DFT results

Calculations on an iron interstitial in wurtzite BeO with DD-RSH-CAM yield a shortest Fe–Be bond length, q = -2 of 1.84 Å and a shortest Fe–Be bond length, q = -4 of 1.83 Å.